| formula | symmetry | experiment | method | result |
|---|---|---|---|---|
| BrGdS | P21/c | - | r2SCAN+rVV10 | volume per atom 26 Å³ per atom |
| BaTe3 | Pmma | - | DFT-HSE06 | calculated E_gap with SO coupling 0.00 eV |
| VF4 | Pnnm | VF4 (P21/m): density = 3.15 g/cm³ | r2SCAN+U+rVV10 | E_above_hull 26 meV per atom; mass density 3.18 g cm⁻³ |
| Y2Cu7Al12 | P-3 | - | DFT-r2SCAN | n(Y 4d) per atom summed over filled states 2.2; occupied Y 4d band center relative to the Fermi level -2.54 eV; n(Cu 3d) per atom summed over filled states 9.7; occupied Cu 3d band center relative to the Fermi level -4.09 eV; n(Al 3p) per atom summed over filled states 2.4; occupied Al 3p band center relative to the Fermi level -3.77 eV |
| Pd3Rh2Y | Cmmm | - | DFT-r2SCAN | unscreened free-carrier plasma energy ħω_p 5.12 eV; minimum unscreened ħω_p over polarizations 4.18 eV; lowest-energy plasmon 8.75 eV; −ε′/ε″ (633 nm) 0.48; percentage of solar radiation absorbed by an opaque slab 31 %; T_vis of a 10 nm film 21 % |
| Zr4C2S | R-3m | - | DFT-r2SCAN | interband contribution to ε2 at 0.5 eV 10; interband contribution to ε2 at 0.75 eV 35; interband contribution to ε2 at 1 eV 41; interband contribution to ε2 at 1.25 eV 29; interband contribution to ε2 at 1.5 eV 25; interband contribution to ε2 at 2 eV 12 |
| ErFe2Ge2 | I4/mmm | - | DFT-r2SCAN | volume-specific absorption cross-section σ_abs/V of a small sphere in H₂O (400–700 nm) 18 μm²/μm³; volume-specific absorption cross-section σ_abs/V of a small sphere in H₂O (700–1350 nm) 5.6 μm²/μm³ |
| C16H18CdN12O2S2 | P-1 | - | DFT-HSE06 | calculated lowest direct bandgap 3.99 eV; calculated E_gap with SO coupling 3.97 eV |
| HfNiTe | Cmcm | - | r2SCAN+rVV10 | maximum ρλ over the transport axes 392 ×10⁻¹⁶ Ω m² |
| AuSb4 | P21/c | - | r2SCAN+rVV10 | ΔEf 0.0 eV per atom |
| F2O4V3 | P-1 | - | r2SCAN+U | hole effective mass mh* at 9° to the [101] axis 2.4 m_0; hole effective mass mh* at 17° to the [10−1] axis 4.2 m_0; hole effective mass mh* at 10° from the b* axis 7.6 m_0 |
| Cd2O5Te | C2/c | - | r2SCAN + SOC | valence-band spin splitting 0.00 meV; linear-in-k valence-band spin-splitting parameter 0.00 eV Å; spin-splitting energy ΔE (CB) 0.00 meV; spin-splitting coefficient αCB 0.00 eV Å |
| BrFeO2 | P2/c | - | r2SCAN+U | oxygen electric field gradient (Vzz) 7.03 ×10²¹ V/m²; ηQ(O) 0.19; unsigned quadrupole coupling constant (QCC) of O 4.35 MHz; highest NQR transition frequency for O 1.30 MHz |
| YBi3Cr4O12 | Pm | - | r2SCAN+U | electron density-of-states effective mass 3.0 m_0; Nc at room temperature 1.3e+20 cm^-3; ΔE to next CB (same spin) 0.00 eV; effective mass of a hole (m*h) 2.1 m_0; valence-band density-of-states effective mass 3.2 m_0; effective density of states in the valence band at room temperature 1.4e+20 cm^-3 |
| C8H7KO2Se | P21/c | - | r2SCAN+rVV10 | calculated E_gap 3.0 eV |
| CrN2Sc | R-3m | - | DFT-HSE06 | calculated E_gap 2.5 eV |